Simulation summary

Ni4CoCu3O8 (R-3m), on the lattice of Pd4CoCu3O8; HSE06 (remark: doubtful); maximum local spin moment 1.375 μ_B
In2AlPAs2 (P3m1, #156); PBEsol; harmonic average of the effective mass of holes over crystal directions 0.095 m0
TiMnFe2Ir2Al2 (P-4m2, #115); rSCAN; net magnetization 0.90 Bohr magnetons per atom
WMoIr2Co4 (Amm2, #38); HSE06; net magnetization 0.80 Bohr magnetons per atom
LaBi4ScO9 (Cm, #8), lattice fixed to that of LaY4ScO9; r2SCAN; calculated direct band gap 2.291 eV
Cd3GeTe4 (Pm-3m); HSE06; average volume per atom 27.6 Å³ per atom
Fe3Ni4 (R3); r2SCAN (remark: doubtful: the average over energy may be far from the value at the Fermi level itself, and can even change the other way); electronic DOS in a window of about ±0.2 eV centered on the Fermi energy 0.794 states/eV per atom
AgIn3Sb3 (I4mm), at 3 GPa; PBEsol; electronic DOS in a window of about ±0.2 eV centered on the Fermi energy 0.486 states/eV per atom
Ca2RhZnO6 (C2/m, #12); PBEsol; electronic DOS in a window of about ±0.2 eV centered on the Fermi energy 0.414 states/eV per atom; spin polarisation near the Fermi level -10.73 %; maximum local spin moment 1.209 μ_B
Sn5Mg2Se3Te4 (Imm2); HSE06; calculated VBM–CBM gap 0.50 eV
CsScCuF6 (P312); r2SCAN; ρ_calc 3.536 g/cm3; average nearest-neighbor distance ⟨dNN⟩ 2.138 Å; lattice parameter a 5.458 Å; c lattice constant 6.468 Å; ⟨dNN⟩ (Cu site, 6-fold coordination) 2.032 Å
La2Au6In (Fm-3m, #225); vdW-DF3-opt2 (remark: doubtful: it includes the strain energy of another functional's geometry); E_form -0.56 eV per atom